DFT results

LDA run on Au2CdBaAs2 (P-3m1, no. 164) (remark: doubtful: it includes the strain energy of another functional's geometry) finished: heat of formation = -0.44 eV per atom
MS-B86bl run on Bi2Te3 (bismuth telluride) (R-3m, no. 166), at 2 gigapascals finished: calculated bandgap energy = 0.00 eV; vs experiment: Bi2Te3 (R-3m) at ambient pressure: band gap 0.15 eV (300 K)
r2SCAN run on SnPbHgMgTe4 (P2/m, no. 10) finished: average DOS within approximately ±0.2 eV of the Fermi level = 0.198 states/eV per atom
PET-OMat-S (machine-learned potential) run on Ga2Al4As3Bi3 (P3m1, no. 156) finished: compression modulus = 46 GPa